First-principles data

With TM, we obtain for SbSBr [P3m1] an onset energy of strong light absorption (abs. coeff. 10/μm) of 1.837 eV, a power reflection coefficient at 589 nm of 33.41 %, a real part of the complex refractive index at 589 nm of 3.631, a k at 589 nm of 0.604, a real part of the complex refractive index at 193 nm of 1.027 and a k at 193 nm of 2.032.
Calculations on TiPt2Al [Fm-3m] with HSE12s yield a lowest ω_opt(Γ) (< 0 if imaginary) of -59.36 cm^-1.
Calculations on HfS3Se3Zr2 [R3] with B3LYP yield a calculated bandgap of 1.8 eV.
With MS-B86bl, we obtain for Tl2LiMnH6 [P-3m1] (on the lattice of Cs2LiMnH6) a net spin moment of 0.2 μB per atom.
Calculations on AlGa2Te4 [Fmm2] with rVV10 yield a calculated bandgap of 0.0 eV.
Calculations on Ag2CuF4 [Cmce] (+1% equibiaxial strain in (001), other strain components zero) with SevenNet-0 (machine-learned potential) (remark: doubtful: it relaxed to a cell whose proportions differ from the given one's by over 8%) yield an E(ε) − E(0) of 0.909 meV/atom and a mean biaxial stress (tension positive) of 0.880 GPa.
Calculations on AgEuFTe [P4/nmm] with HSE06 (remark: doubtful) yield a directionally averaged hole effective mass (harmonic mean) of 0.930 m0.
Calculations on Ba2IrNiZn6 [R-3m] with BEEF-vdW yield a density of states N(E) averaged over approximately EF ± 0.2 eV of 0.389 states/eV per atom.
Calculations on CrNi3Pt4 [I4/mmm] (uniaxial strain ε = -2.4% along [001]) with LDA (remark: doubtful) yield an average volume per atom of 13 A^3/atom.
Calculations on Ir3Re2Zn [P4/mmm] with optB88-vdW yield a density of states N(E) averaged over approximately EF ± 0.2 eV of 0.673 states/eV per atom.
Calculations on Hf2OZr [Cc] with r²SCAN yield a density of states N(E) averaged over approximately EF ± 0.2 eV of 0.304 states/eV per atom, a Voigt–Reuss–Hill shear modulus of 78.24 GPa, a VRH Young's modulus of 200.3 GPa, a Poisson's ratio νH in the Hill approximation of 0.280, a longitudinal sound velocity vl (polycrystalline) of 4.811 km/s and a speed of sound (shear waves, polycrystal) of 2.660 km/s.
Calculations on Pt2S6V [C2/m] with LDA yield a density of states N(E) averaged over approximately EF ± 0.2 eV of 0.477 states/eV per atom, a spin polarisation of the electronic states near the Fermi level of 93.82 % and a highest spin magnetic moment among all atomic sites of 1.069 μ_B.
With r²SCAN, we obtain for Rb2K2HgP2 [R-3m] a calculated direct band gap of 1.319 eV.
With r²SCAN+D3(BJ), we obtain for Mo2Se8Zr [P-3m1] a directionally averaged hole effective mass (harmonic mean) of 0.504 m0.
With vdW-DF, we obtain for CoHfIrSc [F-43m] ((110) in-plane biaxial strain of -2%) a density of states N(E) averaged over approximately EF ± 0.2 eV of 0.644 states/eV per atom, a mean Fermi speed of 3.642 10⁵ m/s, a spin polarisation of the electronic states near the Fermi level of -0.97 % and a highest spin magnetic moment among all atomic sites of 0.765 μ_B.
Calculations on Ag2PbSnO4 [P-6m2] (at 3 GPa) with r²SCAN yield an average volume per atom of 16 A^3/atom.